fluorine-modified monoclinic HfO2(-111) (formerly bare, O substituted by 2 F, 0.8 per nm²), recoil ejection of HfF from the surface, outward normal recoil on the HfF moiety as a whole, bridging ligands shared with neighbours included, surface coordination 6 Hf-O/2 F-Hf, Hf 1.59 Å down from the highest atom, 1.31 nm² surface cell, 0 K by r²SCAN → mean length of its Hf–O bonds with the surface prior to the kick 2.17 Å, mean length of its F–Hf bonds with the surface prior to the kick 2.79 Å, Hf-F interatomic distance within the group, before the kick 2.02 Å, initial net Bader charge of the group 1.90 e, initial Bader charge of the Hf recoil atom 2.66 e, mean Bader charge on the bonded Hf neighbors before the kick 2.64 e